First-principles data

Q: What does DFT (r2SCAN) give for CaRuB (P6̄m2, no. 187)?
A: The unsigned quadrupole coupling constant (QCC) of Ru is 69.2 MHz, the highest nuclear quadrupole resonance frequency of ruthenium is 20.8 MHz, the principal component of the electric field gradient at the boron site is 1.64 ×10²¹ V/m², the EFG asymmetry parameter η at the B site is 0.00, the unsigned quadrupole coupling constant (QCC) of B is 1.61 MHz and the highest nuclear quadrupole resonance frequency of boron is 0.804 MHz.

Task: estimate the r2SCAN+SOC result for Na₂CaP₄O₁₂ (P4/nbm, no. 125).
Answer: r²SCAN bandgap including SOC 6.35 eV

Q: What does DFT (r2SCAN) give for Pd₁₂CuB₄ (Im3̄, no. 204)?
A: The Im ε_inter at ħω = 0.5 eV is 64, the Im ε_inter at ħω = 0.75 eV is 37, the Im ε_inter at ħω = 1 eV is 22, the Im ε_inter at ħω = 1.25 eV is 21, the Im ε_inter at ħω = 1.5 eV is 24 and the Im ε_inter at ħω = 2 eV is 20.

Q: What does DFT (r2SCAN) give for Zn₂InGa₅ (Immm, no. 71)?
A: The E_form is 0.08 eV per atom.